Simulation summary

DFT (LDA) run on monoclinic Al₄AsNP₂ in Cm, neutral P monovacancy (V_P) (site 2 of 2), 32-atom host supercell (remark: doubtful: the moment doesn't fit the electron count, so bands are partly filled on this k-mesh) finished: net magnetic moment of the simulation cell (spin only) = 0.668 μ_B, maximum spin magnetic moment on a single atom = 0.160 μ_B
r²SCAN+SOC run on tetragonal Pd₅V₄ (001) in I4/mmm, 7.4-Å-thick slab finished: vacuum work function = 4.3 eV
MACE-MPA-0 (machine-learned potential) run on tetragonal Au₂Ni in I4/mmm finished: formation energy from the elements = 0.1 eV/atom
DFT-PBEsol run on hexagonal GeNbPt (112̄0) in P6̄m2, 6.5-Å-thick slab finished: vacuum work function = 4.6 eV